Simulation summary

With DFT (PBEsol), we obtain for Cu3VS2Te2 in Cmm2 (remark: doubtful) a static dielectric constant of 10.8.